Computed values

According to r2SCAN+rVV10, Hg2KSeBr8 (P-1) has an electron effective mass m* of 3.40 m_e. According to r2SCAN meta-GGA, OsTl2Cl2F4 (C2/m) has an electron effective mass m* of 30.00 m_e.